Computed values

Sr₄Ga₃Ge (space group Pmm2), neutral oxygen interstitial, 32-atom host supercell, chemical potentials taken from the elemental phases by GGA-PBEsol → formation energy -4.3 eV
ordered Mg₀.₅Zn₁.₅SnO₄ (space group C2/m), neutral missing tin atom, 28-atom host supercell, chemical potentials taken from the elemental phases by MACE-MPA-0+D3(BJ) (machine-learned potential) → formation energy 9.8 eV
WMo₂S₅Te (space group P3m1), neutral tungsten antisite on the molybdenum site (next to 3 S and 3 Te), 36-atom host supercell, chemical potentials taken from the elemental phases by rVV10 → formation energy 0.4 eV
ferrous sulfate (space group Pmn2₁), neutral missing oxygen atom (site 2 of 3), 24-atom host supercell, chemical potentials taken from the elemental phases by r²SCAN (remark: not the ground state) → formation energy 2.6 eV
Y₂ScAs₂ (space group P4/mbm), neutral arsenic interstitial, 30-atom host supercell, chemical potentials taken from the elemental phases by LDA (remark: doubtful: it includes the strain energy of another functional's geometry) → formation energy -1.9 eV
SrZrPd₂ (space group P4/mmm), neutral missing palladium atom, 32-atom host supercell, chemical potentials taken from the elemental phases by r²SCAN+D3(BJ) → formation energy 2.1 eV
zeta-vanadium pentoxide, neutral hydrogen interstitial, 42-atom cell, O-rich growth conditions by r²SCAN → formation energy -0.8 eV
Sc₃CuO (space group Cmcm), neutral missing copper atom, 30-atom host supercell, chemical potentials taken from the elemental phases by HSE (remark: doubtful: it includes the strain energy of another functional's geometry) → formation energy 1.3 eV
rorisite (CaFCl) (space group P4/nmm), neutral missing fluorine atom, 48-atom host supercell, chemical potentials taken from the elemental phases by HSE → formation energy 6.7 eV
HfZr₂Pt₄Sb₄ (space group I4̄2m), neutral hafnium interstitial, 33-atom host supercell, chemical potentials taken from the elemental phases by vdW-DF2 (remark: doubtful: it includes the strain energy of another functional's geometry) → formation energy 2.0 eV
InGa5P6 (space group Pmm2), neutral Ga vacancy (site 2 of 3), 24-atom cell, from the pure elements by WC (remark: doubtful: it includes the strain energy of another functional's geometry) → formation energy 4.0 eV
Y₈Si₅As (space group I4̄), neutral missing yttrium atom (site 1 of 2), 28-atom host supercell, chemical potentials taken from the elemental phases by HSE (remark: doubtful: it includes the strain energy of another functional's geometry) → formation energy 2.9 eV